Calculated properties

monoclinic ordered Cd0.75Zn0.25S (Cm), uniaxial [100] strain of +2.4%; r²SCAN; direction-averaged hole mass m_h (harmonic mean): 0.437 m₀; strain energy: 2.352 meV/atom; axial stress under uniaxial loading (tensile positive): 1.418 GPa